First-principles data

Compound & Space group & Case & Functional & Remark & Result \\
\hline
reaction IrCl3Br⁺(g) → IrCl2Br(g) + Cl⁺(g) & - & - & ωB97M-V//ωB97X-D3(BJ) & not checked against measurements & dissociation energy D_0 5.80 eV \\
Ta5N6 & P63/mcm & r2SCAN structure & r2SCAN + spin-orbit coupling + Boltzmann transport with a constant mean free path & the same calculation in r2SCAN missed its lab check & nH(295 K) from the magnitude of the mean Hall coefficient 1.38 ×10²² cm⁻³; Hall mobility μH at 295 K per nanometer of mean free path 2.38 cm² V⁻¹ s⁻¹ \\
dissociation of BH2N(C(CH3)(NCH3))(CH3)* into Me-amd* and BH2* on Cu(111) & - & Me-amd: N,N'-dimethylacetamidinate & optB88-vdW//rev-vdW-DF2 & the same calculation in rev-vdW-DF2 missed its lab check & activation energy from the adsorbed reactant 1.11 eV; transition-state energy relative to the gas-phase reactant -0.09 eV \\
ditantalum silicide & I4/mcm & silicon vacancy (V_{Si}) & RPBE + dilute-defect thermodynamics & not checked against measurements & effective energy of formation of the defect at low temperature, stoichiometric crystal 2.42 eV \\
gaseous InMe(SiH3) & - & name: methyl(silyl)indium & ωB97M-V//ωB97X-D3(BJ) & - & In 5p contribution to the orbital occupied by the extra electron at the optimized anion geometry 35 %; In 5s contribution to the orbital occupied by the extra electron at the optimized anion geometry 30 %; Si 3p contribution to the orbital occupied by the extra electron at the optimized anion geometry 10 %; C 2p contribution to the orbital occupied by the extra electron at the optimized anion geometry 8 %; H 1s contribution to the orbital occupied by the extra electron at the optimized anion geometry 6 %; contribution from outside the free atoms' occupied shells to the extra electron's orbital in the optimised anion 5 % \\
silicon (space group Fd-3m) substitutionally doped with aluminum to 7.7×10²⁰ atoms/cm³ (1.56 atomic percent) & - & periodic array of neutral dopants, at the undoped r2SCAN lattice, no spin-orbit coupling & LAK on r2SCAN geometries & not checked against measurements & hole Fermi energy measured down from the top of the valence band 0.234 eV; conduction band minimum relative to the Fermi level 1.295 eV \\
CH2(a) → CH(a) + H(a) on the Si-terminated (110) face of Mo5Si3 & - & - & RPBE//rev-vdW-DF2 & - & activation energy from the adsorbed reactant 0.67 eV \\
gas-phase reaction Hf(NMe2)3(NEt2) → HfH(NMe2)3 + EtN=CHMe & - & - & transition-state theory on PBE0-D3(BJ) & not checked against measurements; the saddle lies below the separated products & lg(k∞/s⁻¹) at T = 200 °C -5.6; lg(k∞/s⁻¹) at T = 300 °C -2.3; lg(k∞/s⁻¹) at T = 400 °C 0.0 \\
neutral P atom interacting with a neutral Hf atom in vacuum & - & lowest electronic state found, classical scattering by the repulsive part of the potential, by centre-of-mass energy & scalar-relativistic PBE0 & not checked against measurements & cross section for momentum transfer at an energy of 100 eV 3.97 Å²; cross section for momentum transfer at an energy of 300 eV 2.45 Å²; cross section for momentum transfer at an energy of 1000 eV 1.27 Å²; cross section for momentum transfer at an energy of 3000 eV 0.650 Å² \\
clean Cu2O(111) surface & - & ordered monolayer of the thiol C12H23F3S (R-SH → RS* + H*, R = 12,12,12-trifluorododecyl, H* on a surface anion), 3.23 molecules per nm², 1 per cell & optB88-vdW on rev-vdW-DF2 geometries & not checked against measurements; a non-stoichiometric surface may be more stable; includes a rearrangement of the surface & grafting energy per molecule from the vapour onto the ungrafted surface (favourable when negative) -3.11 eV \\
clean monoclinic HfO2(-111) slab & - & surface Hf atom (bonded to 6 O; 1.4 Å below the surface's top heavy atom; one of 9 alike) & r2SCAN ΔSCF on r2SCAN+rVV10 geometries & its lab check passed, but had no case like this; less sure for a transition metal in a compound & ΔEB(Hf 4f7/2) relative to the substrate line 0.10 eV; initial-state term of ΔEB(Hf 4f7/2) relative to the substrate line -0.03 eV; final-state component of the Hf 4f7/2 CLS (referenced to the substrate line) 0.13 eV \\
amorphous Ta2O5 with 4.7 OH per nm² & - & reaction Hf(NEtMe)4 → Hf(NEtMe)3* + NEtMe* (Hf(NEtMe)4 = tetrakis(ethylmethylamido)hafnium), 1.27 nm² cell & ωB97M-V//r2SCAN+rVV10 & r2SCAN+rVV10 missed its lab check on barriers; one patch of a glass that a learned potential made; other bonds change too; the slab has a lower form & TS energy relative to separated reactants -1.49 eV \\
HfZrO4 & Pc & Ti on Hf's site, polar orthorhombic phase, Hf and Zr in alternate (001) planes, charge +1, spin 1/2, about C1 symmetry, nucleus: Zr with 7 O at 2.03 to 2.29 Å, 2.29 Å from the atom with the most spin & hybrid DFT (HSE06) & not checked against measurements; a lower, rearranged state exists & ⁹¹Zr quadrupole coupling constant CQ -38.3 MHz; quadrupole asymmetry parameter 0.45 \\
an adatom of W on free-standing monolayer 2H-MoSe2 & - & - & r2SCAN+rVV10 + spin-orbit coupling & the same atoms are lower as another defect; such values missed their lab check & double donor level (2+/+) above Ev -0.53 eV; double donor level (2+/+) below Ec 2.00 eV; ε(+2/+1) vs. vacuum -6.01 eV; donor level (+/0) above Ev 0.32 eV; donor level (+/0) below Ec 1.14 eV; ε(+1/0) vs. vacuum -5.16 eV \\
first intermediate in the aqueous cleavage of the Ge-Si bond of GeH(GeH3)(SiH3)-SiH3 (a cluster model of SiGe) by F⁻ & - & 3 further explicit waters, etchant at 1 mol/L, direct path with no adduct; at this point: with the bond broken and a new group on the center & ωB97M-V/SMD//B3LYP-D4 & - & WBI(Ge–Si_leaving) 0.07; IAO partial charge of the central Ge 0.51 e; IAO-derived partial atomic charge on the Si being displaced -0.23 e; Wiberg bond order (WBO) of the new germanium–fluorine bond 0.49 \\
indium monophosphide & F-43m & Shockley partial with its Burgers vector at 30° to the dislocation line, Burgers vector 1/6⟨112⟩, line along ⟨110⟩, glide plane (111), core structure: glide set, with its core atoms paired along the line, dipole array with cores 20 Å apart & DFT (r2SCAN) & not checked against measurements & smallest In-P bond distance at the P core of the dislocation 2.51 angstrom; d_max(In–P) at the P core 2.68 angstrom; P-P bond length at the P core 2.24 angstrom \\
non-crystalline Ga2O3 & - & O atom (bonded to 3 Ga at 1.81 to 1.94 Å) (the higher in coupling of 2 such), defect-free, quenched sample 1 & HSE06 on r2SCAN geometries & such values missed their lab check; a learned potential made the glass & ¹⁷O quadrupole coupling constant (C_Q) 5.97 MHz \\
gaseous Si(CH3)3(OC(CH3)(CHC(CH3)(O))) & - & 10 Pa in 100 Pa of N2 & unimolecular rate theory on ωB97M(2)//PBE0-D3(BJ) & the same calculation in ωB97M-V missed its lab check on main-group rates; faster routes may be missing & lg(k_upper / s⁻¹) at 100 °C, one-step unimolecular decomposition, sum over channels -29.2; lg(k_upper / s⁻¹) at 200 °C, one-step unimolecular decomposition, sum over channels -19.9; lg(k_upper / s⁻¹) at 300 °C, one-step unimolecular decomposition, sum over channels -13.2; lg(k_upper / s⁻¹) at 400 °C, one-step unimolecular decomposition, sum over channels -8.4; lower bound on the temperature at which the total one-step unimolecular decomposition rate reaches 0.01 s⁻¹ 605 °C \\
α-cristobalite SiO2(101) with 4.9 single silanols per nm² & - & etch step (*O)3SiF + MeOH(g) → (*O)2SiF(OCH3) + *OH (MeOH breaking the Si-O back bond), 1.63 nm² cell & r2SCAN+rVV10 & charges from the smooth valence density & Σq_Bader (gas-derived atoms, TS) -0.04 e; combined Bader charge of the atoms originally in the gas phase, with the products still adsorbed -0.05 e \\
4H-carborundum & P63mc & tantalum dopant on a carbon site (Ta_{C}), 4H polytype, quasi-cubic (k) C site, charge +1, Ta relaxed off the site, no free-carrier scattering, 1e20 defects/cm³ & PBEsol (partly with r2SCAN force constants) + T-matrix and Boltzmann transport & the same calculation in r2SCAN missed its lab check on dopants that give free carriers; the defect's scattering is probably a little low; from a small supercell, whose images affect the defect strongly & lattice thermal conductivity perpendicular to the c axis at 300 K 97.3 W/m-K; c-axis lattice thermal conductivity κL at 300 K 90.9 W/m-K \\
the gas-phase dissociative ionization e⁻ + CH3CCl3 → CCl3 + CH3⁺ + 2 e⁻ & - & parent molecule: 1,1,1-trichloroethane & B2GP-PLYP-D3(BJ)//ωB97X-D3(BJ) & this method's mean absolute error is over its lab check's limit & 0 K thermochemical threshold energy 13.35 eV \\
CuAu-ordered Ga0.5Al0.5As & - & zinc dopant on a gallium site (Zn_{Ga}), an ordered alloy & hybrid DFT (HSE06) & may be too deep; not checked against measurements & acceptor level (0/−) above Ev 0.21 eV; acceptor level (0/−) below Ec 1.63 eV \\
clean TiN(100) & - & reaction Ru(chd)(CO)3 → C9H7O3Ru* + H* (by C-H scission, on the surface's metal atoms; Ru(chd)(CO)3 = tricarbonyl(1,3-cyclohexadiene)ruthenium), 1.16 nm² cell, gas at 10 Pa & transition-state theory on r2SCAN+rVV10 & this method missed its lab check on sticking probabilities; a higher saddle may lie on the way; assumes that the H is carried off & common logarithm of the net per-site reaction rate in s⁻¹ at 150 °C, competition from other reactions ignored 1.1; common logarithm of the net per-site reaction rate in s⁻¹ at 250 °C, competition from other reactions ignored 2.5; common logarithm of the net per-site reaction rate in s⁻¹ at 350 °C, competition from other reactions ignored 1.8; common logarithm of the net per-site reaction rate in s⁻¹ at 450 °C, competition from other reactions ignored 1.4 \\
elemental ruthenium & P63/mmc & step edge parallel to [1-210] (vicinal tilt toward (10-10)) between (10-11) terraces, unreconstructed, terrace ending in a close pair of planes, one layer high, from the vicinal (20-21) surface with terraces 8.5 Å wide, second lowest-energy edge termination in PBEsol, whose least coordinated atom is Ru with 6 neighbours, for the Ru atom with 10 neighbours within 3.15 Å & DFT (PBEsol) & - & outward relaxation perpendicular to the vicinal surface relative to the bulk-terminated position 0.02 angstrom; average bond length change relative to bulk -0.5 %; occupied d-band center relative to the Fermi level -2.97 eV \\